With PBEsol, we obtain for rhombohedral InGaSbBi in R3m a unit cell dimension a of 4.527 Å, a lattice parameter c of 22.42 Å, a density of 6.451 g/cm3, an average nearest-neighbor distance of 2.754 Å and a shortest nearest-neighbor distance of 2.729 Å.
Calculations on HfTiGe2Si2 in F222 with PBE yield a heat of formation of -0.44 eV atom⁻¹.
Calculations on the (100) surface of Ga3P2As in I-4m2 (7.7 Å film) with HSE06@PBE yield an ionisation energy of 5.56 eV.
Calculations on monoclinic MgCu$_{2}$TiO$_{4}$ in C2/m with MACE-MPA-0 (machine-learned potential) (remark: without LO-TO splitting) yield a maximum zone-center phonon frequency (no LO-TO splitting) of 699 cm-1.
Calculations on Co on a lattice site in fcc Ni (1 out of 27) with PBEsol yield an average DOS within approximately ±0.4 eV of the Fermi level of 1.467 states/eV per atom, a DOS spin polarization near E$_{F}$ of -67.14 % and a largest single-site spin moment (m$_{max}$) of 1.793 Bohr magnetons.
With r²SCAN, we obtain for Zn substituting for Ga (site 3 of 3) in Ga3AlN3P in Cm (16.7% Zn) a unit cell dimension a of 12.52 Å, a length of lattice vector b of 3.187 Å, a lattice parameter c of 5.854 Å, an average of the 4 shortest interatomic distances from the doping site of 2.116 Å and a relative variation of the volume per atom of -1.567 %.
Calculations on a neutral zinc monovacancy in stannite Cu₂ZnGeS₄ in I4̄2m (32-atom cell, from the pure elements) with PW91 (remark: doubtful: it includes the strain energy of another functional's geometry) yield an E$_{form}$ of 1.79 eV.
With PBEsol, we obtain for the (1 0 0) surface of tetragonal SrSnP in P4/nmm (4.3 Å thick layer) a WF of 3.42 eV.
Calculations on an ultrathin sheet of monoclinic HfZrSe$_{4}$ in P2/c (layer number N = 1) with rev-vdW-DF2 yield a calculated minimum vertical band gap of 0.465 eV.
Calculations on the (0 0 1) surface of orthorhombic TaB in Cmcm (6.3 Å thick layer) with WC yield an average DOS within approximately ±0.2 eV of the Fermi level of 0.364 states/eV per atom.
With PBEsol, we obtain for the (1 0 0) surface of orthorhombic TiCoSi in Pnma (9.1 Å thick layer) an average nearest-neighbor distance of 2.316 Å, a vertical distance between the film's topmost and bottommost nuclei of 8.753 Å and a shortest nearest-neighbor distance of 2.171 Å.
With PBEsol, we obtain for a neutral Zr vacancy in a sheet of ZrS$_{2}$ (36 atoms per supercell) (remark: doubtful) an EA of 5.11 eV.
Calculations on the (101) surface of Bi2O2Se in I4/mmm (3.7 Å film) with PBEsol yield a calculated minimum vertical band gap of 1.749 eV.
Calculations on a Sb dopant on a Bi site in cubic Na$_{3}$Bi (1 out of 8) with r²SCAN (remark: doubtful: it includes the strain energy of another functional's geometry) yield a substitution energy E$_{sub}$ of -0.24 eV.
Calculations on a C dopant on a N site (next to 2 Al and 4 Sc) in tetragonal AlSc$_{4}$N$_{5}$ in I4/m (1 out of 15) with PBEsol yield a unit cell dimension a of 6.960 Å, a lattice parameter c of 4.431 Å, an average of the 6 shortest interatomic distances from the doping site of 2.197 Å and a relative variation of the volume per atom of 0.812 %.
With PBE, we obtain for tetragonal SrCaTi$_{2}$O$_{6}$ in I$\bar{4}$2m a heat of formation of -3.15 eV atom⁻¹.
Calculations on a (100) film of CoPd (about 8 Å thick ({110} on the underlying cubic axes)) with r²SCAN yield a WF of 4.40 eV.
With PBEsol, we obtain for trigonal BaSrZnAs$_{2}$ in P3m1 a heat of formation of -0.80 eV atom⁻¹.
With LAK, we obtain for hexagonal Cs$_{3}$Y$_{3}$N$_{2}$ in P$\bar{6}$2m an average DOS within approximately ±0.4 eV of the Fermi level of 0.815 states/eV per atom.
With PBEsol, we obtain for the (001) surface of Cr2TiS4 in C2/m (10.6 Å film) a magnetic moment of 0.41 μB per atom.
Calculations on the (0 1 0) surface of orthorhombic TiTaSi$_{4}$ in Amm2 (3.5 Å thick layer) with r2SCAN+SOC yield a WF of 4.72 eV.
With PBE0, we obtain for a neutral Ge-on-Si antisite (site 3 of 3) in triclinic SnSiGe$_{2}$ in P1 (24 atoms per supercell) a calculated widest DOS gap near the Fermi level E$_{F}$ of 0.948 eV and a calculated E$_{LUMO}$ − E$_{HOMO}$ of 0.948 eV.
With PBE, we obtain for tetragonal Ni$_{3}$Fe in I4/mmm a unit cell dimension a of 3.541 Å, a lattice parameter c of 7.080 Å, a density of 8.678 g/cm3, an average nearest-neighbor distance of 2.503 Å and a shortest nearest-neighbor distance of 2.503 Å.
With PBE, we obtain for Ca2Mg4As3N in Cm (remark: doubtful) a mean electronic dielectric constant ε$_{∞}$ of 9.163 and a long-wavelength refractive index n$_{∞}$ averaged over polarisation directions of 3.027.